DFT-LDA run on (201) LaNi₄Si surface (space group Cmmm, No. 65), nonmagnetic calculation finished: work function φ = 4.05 eV
r2SCAN meta-GGA run on YNiSn (space group Pnma), (101) surface, no spin finished: work function φ = 3.18 eV
r2SCAN meta-GGA run on (211) Ti₂NbGe₂ surface (space group P4/mbm, No. 127) finished: work function φ = 4.22 eV
r2SCAN meta-GGA run on (131) Cu₅Si₂ surface (space group Cmcm, No. 63) finished: work function φ = 4.55 eV